First-principles data

compound & symmetry & system & functional & result & experiment \\
\hline
CS$_2$ (carbon bisulfide) & R$\bar{3}$c, rhombohedral & - & r²SCAN+D3(BJ) & theoretical density 1.607 g cm⁻³; avg. NN distance r$_{NN}$ 1.551 Å; a-axis lattice constant 11.98 Å; unit cell dimension c 15.20 Å; d$_{avg}$ (S site to first-shell neighbours) 1.551 Å & CS2 (phase not stated): density = 1.5539 g/cm³ (157.5 K) \\
Hf2Au3Rh & P4mm & - & r²SCAN & theoretical density 16.37 g cm⁻³; avg. NN distance r$_{NN}$ 2.821 Å; a-axis lattice constant 3.505 Å; unit cell dimension c 8.676 Å; average distance from the Rh site to its 10 nearest neighbors 2.849 Å & - \\
Cu$_3$O & P6$_3$22, hexagonal & - & r²SCAN & theoretical density 7.692 g cm⁻³; avg. NN distance r$_{NN}$ 2.066 Å; a-axis lattice constant 4.975 Å; unit cell dimension c 4.162 Å; average distance from the O site to its 6 nearest neighbors 2.066 Å & - \\
TaRhSn & F$\bar{4}$3m, cubic & +4.5% biaxial strain parallel to (001) & r²SCAN & theoretical density 10.89 g cm⁻³; avg. NN distance r$_{NN}$ 2.716 Å; shortest Rh–neighbor distance in the first coordination shell 2.716 Å; longest Rh–neighbour distance in the first coordination sphere 2.716 Å; ε$_{zz}$ (z normal to the (001) plane) -3.873 % & - \\
ordered Zn$_2$Sn$_{0.5}$Ge$_{0.5}$O$_4$ & C2/m, monoclinic & - & HSE06 & theoretical density 6.182 g cm⁻³; avg. NN distance r$_{NN}$ 1.923 Å; a-axis lattice constant 14.85 Å; lattice constant b 5.967 Å; unit cell dimension c 8.612 Å; angle between the a and c axes of the conventional cell 125.1 ° & - \\
Cs5HBr2F2 & C2/m & - & r²SCAN & theoretical density 3.990 g cm⁻³; avg. NN distance r$_{NN}$ 3.157 Å; a-axis lattice constant 15.45 Å; lattice constant b 4.607 Å; unit cell dimension c 11.54 Å; angle between the a and c axes of the conventional cell 118.9 ° & - \\
SnGeMnTe$_4$ & Cm, monoclinic & - & r²SCAN & theoretical density 6.079 g cm⁻³; avg. NN distance r$_{NN}$ 2.807 Å; a-axis lattice constant 15.27 Å; lattice constant b 4.061 Å; unit cell dimension c 7.372 Å; angle between the a and c axes of the conventional cell 115.2 ° & - \\
Lu$_3$ScTe$_3$O$_4$ & Amm2, orthorhombic & - & r²SCAN & theoretical density 8.066 g cm⁻³; avg. NN distance r$_{NN}$ 2.371 Å; a-axis lattice constant 8.747 Å; lattice constant b 3.813 Å; unit cell dimension c 12.55 Å; d$_{avg}$ (Te site to first-shell neighbours) 3.346 Å & - \\
LiCaYF$_6$ & P3, trigonal & - & PBEsol & theoretical density 4.080 g cm⁻³; avg. NN distance r$_{NN}$ 2.176 Å; a-axis lattice constant 5.726 Å; unit cell dimension c 3.583 Å; average distance from the Li site to its 6 nearest neighbors 2.154 Å & - \\
Ca3SnPb2Te6 & C2/m & - & HSE06 & theoretical density 5.907 g cm⁻³; avg. NN distance r$_{NN}$ 3.195 Å; a-axis lattice constant 14.38 Å; lattice constant b 6.426 Å; unit cell dimension c 9.099 Å; angle between the a and c axes of the conventional cell 108.4 ° & - \\
ordered LiBa$_{0.5}$Ca$_{0.5}$Sb & P$\bar{3}$m1, trigonal & - & HSE06 & theoretical density 4.320 g cm⁻³; avg. NN distance r$_{NN}$ 3.004 Å; a-axis lattice constant 4.831 Å; unit cell dimension c 8.269 Å; average distance from the Sb site to its 3 nearest neighbors 2.820 Å & - \\
AgAl2O3Br & Cm & - & r²SCAN & theoretical density 4.555 g cm⁻³; avg. NN distance r$_{NN}$ 1.922 Å; a-axis lattice constant 10.67 Å; lattice constant b 3.143 Å; unit cell dimension c 6.365 Å; angle between the a and c axes of the conventional cell 98.44 ° & - \\
Y$_2$BC$_3$ & Imm2, orthorhombic & - & r²SCAN & theoretical density 6.063 g cm⁻³; avg. NN distance r$_{NN}$ 1.996 Å; a-axis lattice constant 2.965 Å; lattice constant b 8.130 Å; unit cell dimension c 5.106 Å; mean B–neighbor distance (3 nearest neighbors) 1.719 Å & - \\
LaHf$_2$Hg$_3$In$_6$ & C2/m, monoclinic & - & r²SCAN & theoretical density 10.70 g cm⁻³; avg. NN distance r$_{NN}$ 3.056 Å; a-axis lattice constant 11.08 Å; lattice constant b 6.438 Å; unit cell dimension c 7.772 Å; angle between the a and c axes of the conventional cell 91.44 ° & - \\
BaMgOS & P6$_3$mc, hexagonal & - & r²SCAN & theoretical density 3.852 g cm⁻³; avg. NN distance r$_{NN}$ 2.218 Å; a-axis lattice constant 4.122 Å; unit cell dimension c 12.29 Å; d$_{avg}$ (Mg site to first-shell neighbours) 1.898 Å & - \\
FrCs$_3$CuBr$_3$ & Amm2, orthorhombic & - & r²SCAN & theoretical density 3.847 g cm⁻³; avg. NN distance r$_{NN}$ 3.659 Å; a-axis lattice constant 5.190 Å; lattice constant b 14.76 Å; unit cell dimension c 10.43 Å; mean Fr–neighbor distance (6 nearest neighbors) 3.707 Å & - \\